| Crystal | Space group | Case | Method | Remark | Result |
|---|---|---|---|---|---|
| Al0.67Sc0.33N in the sodium chloride structure with Ca occupying 4.17% of the cation positions and O occupying 4.17% of the anion positions | - | stress-free, one quasi-random Al30Sc16Ca2N46O2 cell | r2SCAN | not checked against measurements | unit-cell edge length a 4.257 Å |
| polar orthorhombic (Pca21) HfO2 with Sr on 3.12% of the cation sites and compensating vacancies on 1.56% of the O sites | - | (001) film at -2% biaxial strain, one quasi-random Hf31SrO63 cell | r2SCAN | not checked against measurements | tr(ε^S)/3 (static, relative) 20.1; static dielectric constant perpendicular to the film plane at constant strain 21.6; direction-averaged optical permittivity 4.67; ε11^S (static, a = long axis) 18.0; κ along b (static, fixed strain) 20.7; static relative permittivity εr along the polar c-axis at constant strain 21.6 |
| Ru(C2H5)(CO)(ads) on Ru(0001) | - | - | RPBE//rev-vdW-DF2 | the same calculation in rev-vdW-DF2 missed its lab check; some starts fell apart, so it may be short-lived | E_form using solid Ru and CH4, H2O and H2 gases as references 3.83 eV |
| amorphous HfO2 with 6.7 OH/nm² after adsorption of 5.0 HCl/nm² | - | 1.20 nm² cell | r2SCAN+rVV10 | a rebuilt layer, which a real surface needn't reach; one patch of a glass that a learned potential made | q_Hf from Bader analysis before modification, averaged over surface Hf that will bond to 1 added Cl 2.72 e; Q_Bader (mean, after modification) of surface Hf bonded to 1 added Cl 2.70 e; avg. Hf-O back bond length, surface before modification, intact bonds, surface Hf with 1 added Cl 2.166 Å; mean d(Hf–O) of intact back bonds, post-modification, surface Hf with 1 added Cl 2.159 Å |
| gas-phase ion-pair dissociation e⁻ + CHI → CH⁺ + I⁻ + e⁻ | - | - | CCSD(T)//ωB97X-D3(BJ) | not checked against measurements; a ground state's spin is unsure; spin-contaminated | thermodynamic threshold (T = 0 K) 10.28 eV |
| As substituting for Si at the Σ5 (001) twist grain boundary in diamond-cubic Si | - | substituting for Si 0.6 Å from the boundary plane, charge 0, one solute atom per 1.48 nm² | r2SCAN | not checked against measurements; a carrier is delocalized, so it depends on the cell's size | segregation energy ΔE_seg from a bulk Si substitutional site (negative if bound) -0.19 eV |
| beta-MgPd3 | Pm-3m | averaged over orientations, single crystal with fully diffuse surfaces | PBEsol + a Boltzmann size-effect model | not checked against measurements; its bulk resistivity comes from a calculation that missed its lab check | resistivity of a 5 nm wide square wire at 295 K 26.5 μΩ·cm; resistivity of a 10 nm wide square wire at 295 K 18.1 μΩ·cm; resistivity of a 20 nm wide square wire at 295 K 13.6 μΩ·cm; resistivity of a 50 nm wide square wire at 295 K 10.8 μΩ·cm |
| N at the Σ11 (332)[1-10] symmetric tilt grain boundary in bcc Mo | - | one solute atom per 0.93 nm² | r2SCAN | this method missed its lab check | segregation energy at the most stable site, relative to an interstitial site in bulk Mo (negative = favorable segregation) -2.26 eV |